DFT results

At the r²SCAN level, Dy4MgSb5 (space group I4/m, No. 87) (remark: 4f moments left out) shows a magnetic moment of 0.00 μB/atom.
According to r²SCAN, Y2NiSi3 (space group C2221, No. 20) has a volume of 18.4 Å³/atom.